Simulation summary

Calculations on the reaction Al(tfac)* + 2 F* → Al vacancy + AlF2(tfac)(g) (tfac = trifluoroacetylacetonate) at a top Al atom (originally bonded to 6 F) on α-AlF<sub>3</sub>(01-12) at its sixfold-coordinated site (1.92 nm² surface cell) with HSE06-D3(BJ)//r2SCAN+rVV10 (remark: not checked against measurements) yield an E<sub>des</sub> of the etch product of 5.48 eV.

Calculations on the reaction La(acnac)3* → La vacancy + La(acnac)3(g) (acnac = 4-iminopent-2-en-2-olate) at a top La atom (originally bonded to 8 Cl) on LaCl3(10-10) (1.96 nm² cell) with ωB97M-V//r2SCAN+rVV10 (remark: not checked against measurements; a state may be metastable) yield an E<sub>des</sub> of the etch product of 5.04 eV.

Calculations on the reaction Sr(OiPr)* + F* → Sr vacancy + SrF(OiPr)(g) at a top Sr atom (originally bonded to 7 F) on SrF2(111) (1.29 nm² cell) with ωB97M-V//r2SCAN+rVV10 (remark: not checked against measurements) yield an E<sub>des</sub> of the etch product of 6.88 eV.

With r2SCAN+rVV10, we obtain for the reaction Sc(NH2)2* + F* → Sc vacancy + ScF(NH2)2(g) at a top Sc atom (originally bonded to 5 F) on (100) ScF<sub>3</sub> at the fivefold site (1.62 nm² surface cell) (remark: not checked against measurements; includes a rearrangement of the surface; the vacancy's form may be peculiar to r2SCAN+rVV10) an E<sub>des</sub> of the etch product of 5.83 eV.

With HSE06-D3(BJ)//r2SCAN+rVV10, we obtain for the reaction Zr(PEt3)2* + 4 F* → ZrF4(PEt3)2(g) at the added Zr atom (originally bonded to 6 F) on β-ZrF<sub>4</sub>(100) with one added ZrF<sub>4</sub> unit (1.54 nm² surface cell) (remark: not checked against measurements; a state may be metastable; crowded by its periodic images) an E<sub>des</sub> of the etch product of 2.81 eV.

Calculations on the reaction Ga(OCH3)3* → Ga(OCH3)3(g) at the added Ga atom (originally bonded to 6 F) on (01-12) surface of GaF<sub>3</sub> with one extra GaF<sub>3</sub> unit (2.01 nm² surface cell) with RPBE//r2SCAN+rVV10 (remark: not checked against measurements) yield an E<sub>des</sub> of the etch product of 1.66 eV.

Calculations on the reaction CoCl2(PMe3)* + 2 H* (on O) → Co vacancy holding 2 H + CoCl2(PMe3)(g) at a top Co atom (originally bonded to 5 O) on bare CoO(100) (1.42 nm² cell) with r2SCAN+rVV10 (remark: not checked against measurements; a structure isn't fully relaxed; another spin state is close in energy; includes a rearrangement of the surface) yield an E<sub>des</sub> of the etch product of 3.24 eV.

With HSE06-D3(BJ)//r2SCAN+rVV10, we obtain for the reaction Hf(acac)3* + F* → Hf vacancy + HfF(acac)3(g) at a top Hf atom (originally bonded to 6 F; already out on the surface, 6.3 Å from its lattice site) on fluorinated monoclinic HfO2(-111), with 18.3 F per nm² (in a rebuilt form of the surface, 1.31 nm² cell) (remark: not checked against measurements; crowded by its periodic images; the surface has many rebuilt forms, and lower ones may exist; the surface is metastable, as it has a lower form) an E<sub>des</sub> of the etch product of 4.27 eV.